## aluminium nitride (AlN), Zr<sub>Al</sub>-H<sub>i</sub>
hybrid DFT (HSE06) results
binding energy (positive if they attract) (Zr_Al(+1) + H_i(+1) → Zr_Al–H_i(+2)): -0.33 eV
binding energy (positive if they attract) (Zr_Al(+1) + H_i(-1) → Zr_Al–H_i(0)): 1.32 eV
binding energy (positive if they attract) (Zr_Al(0) + H_i(-1) → Zr_Al–H_i(-1)): 0.79 eV

## monoclinic gallium sesquioxide, C<sub>O</sub>-Li<sub>Ga</sub>
hybrid DFT (HSE06) results
remark: C_O–Li_Ga(0) has rearranged away from the named sites
binding energy (positive if they attract) (between neutral defects): 3.76 eV